DFT results

Mn6Fe3Co2Ni in Cm (Cm ordering, 33% unlike pairs) was studied in MEAM (force field), where its atomic volume equals 11.8 Å³/atom.